DFT results

calcium magnesium dioxide (#59), biaxial ε∥ = +2.4%, (001) plane / DFT (r2SCAN) / total energy per atom referenced to zero strain: 11.65 meV atom⁻¹ / avg. in-plane stress (+ = tension): 6.495 GPa
Sn2Pb3Se2Te3 (#160), under uniaxial strain of -2.4% in the [1-100] direction / DFT (PBEsol) / total energy per atom referenced to zero strain: 2.947 meV atom⁻¹ / uniaxial normal stress (compression negative): -1.270 GPa
LaHg3Al (#107), biaxial ε∥ = +0.5%, (001) plane / SevenNet-l3i5 (machine-learned potential) / total energy per atom referenced to zero strain: 0.167 meV atom⁻¹ / avg. in-plane stress (+ = tension): 0.213 GPa
ordered Ga0.4Al0.6As (#8), under uniaxial strain of -0.8% in the [100] direction / GFN1-xTB (tight binding) / total energy per atom referenced to zero strain: 0.416 meV atom⁻¹ / uniaxial normal stress (compression negative): -0.733 GPa
TiMoCu (#129), biaxially strained by +1.5% in the (100) plane, cell otherwise fixed / PET-MAD-S 1.6 (machine-learned potential) / total energy per atom referenced to zero strain: 6.677 meV atom⁻¹ / avg. in-plane stress (+ = tension): 4.816 GPa
BaGeAs2O8 (#12), biaxially strained by +1% in the (001) plane, cell otherwise fixed / DFT (r2SCAN) / total energy per atom referenced to zero strain: 1.916 meV atom⁻¹ / avg. in-plane stress (+ = tension): 2.154 GPa
ordered ZnS0.2Te0.8 (#160), under +3.38% shear between [11-20] and [0001] / Stillinger-Weber (force field) / total energy per atom referenced to zero strain: 2.190 meV atom⁻¹ / shear component of the stress tensor: 0.783 GPa
w-boron nitride, biaxial ε∥ = +0.5%, (11-20) plane / r2SCAN+D3(BJ) / total energy per atom referenced to zero strain: 0.858 meV atom⁻¹ / avg. in-plane stress (+ = tension): 5.255 GPa
Rb3NbSeTe3 (R3m), -1.2% biaxial strain in the (0001) plane / DFT (PBEsol) / total energy per atom referenced to zero strain: 0.698 meV atom⁻¹ / avg. in-plane stress (+ = tension): -0.232 GPa
ordered Mg0.2Cd0.2Hg0.6S (#160), biaxially strained by -4.5% in the (10-10) plane, cell otherwise fixed / PBEsol+D3(BJ) / total energy per atom referenced to zero strain: 44.70 meV atom⁻¹ / avg. in-plane stress (+ = tension): -6.379 GPa
K3Ta2BiO9 (P-3m1), +2.25% biaxial strain in the (0001) plane / DFT (PBEsol) / total energy per atom referenced to zero strain: 12.39 meV atom⁻¹ / avg. in-plane stress (+ = tension): 6.534 GPa
O3-sodium cobalt oxide, biaxial ε∥ = +1%, (0001) plane / PET-MAD-S 1.6+D3(BJ) (machine-learned potential) / total energy per atom referenced to zero strain: 2.189 meV atom⁻¹ / avg. in-plane stress (+ = tension): 3.766 GPa